{"formula": "Pm-3m TiIr3(110) on F-43m AlP(110)", "xc": "r2SCAN+rVV10 with HSE06 band edges", "remark": "this method failed a lab check: a barrier's change between two metals on one substrate", "electron barrier [eV]": 0.796, "hole barrier [eV]": 1.47}
{"formula": "RuB2(001)/SnO2(110), coincidence cell 4", "xc": "r2SCAN+rVV10 with HSE06 band edges", "remark": "this method failed a lab check: a barrier's change between two metals on one substrate", "electron barrier [eV]": -0.185, "hole barrier [eV]": 3.04}